[a symmetry test for piezoelectricity] Li2AlCl5 (P-1): largest ratio of the squared effective piezoelectric coefficient e31,f to the absolute permittivity = 0.0 GPa, piezoelectric d coefficient for hydrostatic loading = 0.0 pC/N, largest shear component of the piezoelectric tensor d_ij = 0.0 pC/N, max. thickness-shear k² = 0.0 %
[r²SCAN] Li4BH4Cl3 (P6_3cm, hexagonal): largest ratio of the squared effective piezoelectric coefficient e31,f to the absolute permittivity = 1.8 GPa
[a symmetry test for piezoelectricity] potassium metasilicate (Cmcm, orthorhombic): largest ratio of the squared effective piezoelectric coefficient e31,f to the absolute permittivity = 0.0 GPa, piezoelectric d coefficient for hydrostatic loading = 0.0 pC/N, largest shear component of the piezoelectric tensor d_ij = 0.0 pC/N, max. thickness-shear k² = 0.0 %
[a symmetry test for piezoelectricity] Rb2W4O13 (Pbcm): largest ratio of the squared effective piezoelectric coefficient e31,f to the absolute permittivity = 0.0 GPa, piezoelectric d coefficient for hydrostatic loading = 0.0 pC/N, largest shear component of the piezoelectric tensor d_ij = 0.0 pC/N, max. thickness-shear k² = 0.0 %